| Formula | Space group | Case | Functional | Result |
|---|---|---|---|---|
| Mn2MgO4(110) surface | Cm, No. 8 | outermost layer a half-occupied layer of Mn, subsurface Mg, from the bulk band edges | HSE06 | ionization potential (IP) 4.41 eV |
| Pd2RhMg3(001) surface | P4/mmm, No. 123 | outermost layer Pd, subsurface Mg and, on the other side, outermost layer Mg, subsurface Rh | r2SCAN | averaged surface energy E_surf 1.49 J/m²; isotropic part of the mean tensile surface stress 0.9 N/m |